aqueous Si-O hydrolysis of the Si(OH)<sub>2</sub>-O bond in the ring cluster Si(OH)<sub>2</sub>O(SiH<sub>2</sub>O)<sub>4</sub> (model of SiO<sub>2</sub>), NH<sub>3</sub>-assisted, 3 further explicit waters, etchant at 1 mol/L, associative path by B3LYP-D4/C-PCM (remark: this method missed its lab check) => Gibbs free energy increase at 25 °C between the two points that define the ωB97M-V barrier 58.1 kJ mol⁻¹
Si-Si bond cleavage in SiH(SiH<sub>3</sub>)<sub>2</sub>-SiH<sub>3</sub> (a cluster model of silicon) by HF in aqueous solution, no further explicit waters, etchant at 1 mol/L, direct path with no adduct by B3LYP-D4/C-PCM (remark: this method missed its lab check) => Gibbs free energy increase at 25 °C between the two points that define the ωB97M-V barrier 183.1 kJ mol⁻¹
the aqueous cleavage of the Si-Si bond of SiF2-Si on an edge of a ten-atom cage cut from silicon and capped with H, as on a (100) face (a cluster model of silicon) by HF2⁻ with NH4⁺, 3 further explicit waters, etchant at 1 mol/L, its parts already together, associative path by B3LYP-D4/C-PCM (remark: this method missed its lab check) => Gibbs free energy increase at 25 °C between the two points that define the ωB97M-V barrier 77.0 kJ mol⁻¹
cleavage of the Si–Si bond in the Si cluster model Si(SiH<sub>3</sub>)F<sub>2</sub>-SiH<sub>3</sub> by aqueous HF<sub>2</sub>⁻, 4 further explicit waters, etchant at 1 mol/L, associative path by B3LYP-D4/C-PCM (remark: this method missed its lab check) => Gibbs free energy increase at 25 °C between the two points that define the ωB97M-V barrier 75.3 kJ mol⁻¹